{"compound": "cubic PbCsBr3", "system": "under uniaxial strain of +1.5% in the [110] direction", "method": "PET-OMAD-S (machine-learned potential)", "strain energy [meV/atom]": 0.303, "uniaxial stress (tension positive) [GPa]": 0.161}
{"compound": "Ir2La", "space_group": "Fd-3m, cubic", "system": "-4.5% biaxial (001) strain at constant perpendicular cell length", "method": "PET-OMAD-S (machine-learned potential)", "strain energy [meV/atom]": 102.0, "average in-plane stress (tensile positive) [GPa]": -22.02}